| Crystal | Space group | Case | observed | Functional | Remark | Result |
|---|---|---|---|---|---|---|
| ZrZn2Sb | I-4m2 | - | - | rSCAN | - | density of states within about 0.2 eV of the Fermi level 0.363 states/eV per atom; mean Fermi velocity 5.245 10⁵ m/s |
| CdZn2S2Te | P3m1 | - | - | mBJ | - | hole mass (harmonic mean over directions) 0.391 m_e |
| TaWNbRu | F-43m | - | - | r²SCAN | - | formation energy -0.1 eV per atom |
| zinc blende BeS | - | ε_biax = -1.5% in the (110) plane | - | SevenNet-0+D3(BJ) (machine-learned potential) | - | energy relative to the unstrained cell 3.847 meV/atom; mean in-plane stress, positive in tension -2.948 GPa |
| Mg3HgSe2Te2 | R3m | - | - | r²SCAN | without LO-TO splitting | highest zone-center phonon 306 cm⁻¹ |
| HgInPTe | R3m | - | - | r²SCAN | without LO-TO splitting | highest zone-center phonon 292 cm⁻¹ |
| GeSi4 | C2/m | - | - | r²SCAN | - | formation energy 0.0 eV per atom |
| GaAl2As3 | Cmc2_1 | - | - | GFN1-xTB (tight binding) | - | shear modulus (Hill average) 29.28 GPa; Young's modulus (Hill average) 76.08 GPa; Poisson's ratio (Hill average) 0.299; Vickers hardness (empirical estimate) 4.421 GPa; longitudinal speed of sound in a polycrystal 4.875 km/s; transverse speed of sound in a polycrystal 2.609 km/s |
| Li2Hg2TeSe | C2/m | - | - | optPBE-vdW | - | formation energy -0.6 eV per atom |
| Hf2Nb2Zn | I4/mmm | - | - | GGA-PBEsol | - | lowest optical phonon at the zone centre (negative if imaginary) 78.61 cm⁻¹; resistivity from phonons at 300 K (in the basal plane) 25.88 μΩ cm; resistivity from phonons at 300 K (along c) 76.55 μΩ cm; electron-phonon coupling constant λ 0.823; electrons' mean free path at 300 K 2.718 nm |
| Ba2MgSeO6 | Fm-3m | - | - | HSE | - | formation energy -2.1 eV per atom |
| WRu2Ag | Cmcm | using the WRu2Ir cell parameters | - | r²SCAN | - | density of states within about 0.2 eV of the Fermi level 0.868 states/eV per atom |
| TaTi5C4Si2 | P3m1 | - | - | SevenNet-l3i5 (machine-learned potential) | - | lowest optical phonon at the zone centre (negative if imaginary) 63.15 cm⁻¹ |
| AgAl5 | P-3m1 | - | - | EAM (force field) | without LO-TO splitting | highest zone-center phonon 298 cm⁻¹ |
| Cd3Zn3S2Te4 | P3m1 | +2.25% shear strain between [1-100] and [0001] | - | PET-OMAD-S (machine-learned potential) | without LO-TO splitting | highest zone-center phonon 301 cm⁻¹ |
| MnCoTe | F-43m | -3% uniaxial strain along [111] | - | PBEsol+DMFT | - | calculated band gap 0.0 eV |
| KInRuH6 | P312 | - | - | HSE | - | calculated smallest direct gap 3.331 eV; shear modulus (Hill average) 17.02 GPa; Young's modulus (Hill average) 44.97 GPa; elastic constant C11 110.4 GPa; elastic constant C12 54.33 GPa; elastic constant C13 12.17 GPa |
| SrAs2S4 | P1 | - | - | optB88-vdW | - | volume 26 Å³ per atom |
| Ta4GeSi7 | P4mm | - | - | MACE-MPA-0 (machine-learned potential) | without LO-TO splitting | highest zone-center phonon 336 cm⁻¹ |
| Ca3PdAs4 | Immm | using the Sr3PdAs4 cell parameters | - | SCAN | - | density of states within about 0.2 eV of the Fermi level 0.271 states/eV per atom |
| MgCdSSe | P3m1 | at p = 1 GPa | - | r2SCAN+D4 | - | mean electronic relative permittivity 4.819; long-wavelength refractive index (mean over directions) 2.195 |
| MgGdPtGe2 | I-4m2 | - | - | PET-OMat-S (machine-learned potential) | - | volume 19 Å³ per atom |
| Pt | R-3m | - | - | r²SCAN | - | resistivity times mean free path, ρλ (in the basal plane) 3.797 10⁻¹⁶ Ω m²; resistivity times mean free path, ρλ (along c) 6.290 10⁻¹⁶ Ω m² |
| RbMgCuSe2 | P2/c | on the lattice of KMgCuSe2 | - | r2SCAN+SOC | - | calculated band gap 2.5 eV |
| Ge2As2Te5 | P-3m1 | ε_biax = -0.8% in the (10-10) plane | - | B1WC | - | calculated smallest direct gap 0.924 eV |
| BaCu | Cmcm | using the BaZn cell parameters | - | GGA-PBEsol | - | phonon-limited resistivity at 300 K 76 μΩ cm |
| Sn7Ge | Cm | at p = 6 GPa | - | HSE | - | density of states within about 0.2 eV of the Fermi level 0.021 states/eV per atom |
| Ni2AuCd | P4/mmm | - | - | BEEF-vdW | - | lowest optical phonon at the zone centre (negative if imaginary) 75.01 cm⁻¹ |
| TaB | Cmcm | under biaxial strain of +1.6% in the (001) plane, other dimensions fixed | unstrained TaB (Cmcm): band gap = 0 eV (a metal, no gap) | HSE | - | calculated band gap 0.0 eV |
| CaTiIrIn | F-43m | - | - | r²SCAN | - | calculated band gap 0.8 eV |
| TaNbCuAl3 | R3m | - | - | HISS | - | volume 15 Å³ per atom |
| In4BP3Sb2 | Cm | - | - | r²SCAN | - | highest zone-centre vibration of the computed cell 647.5 cm⁻¹ |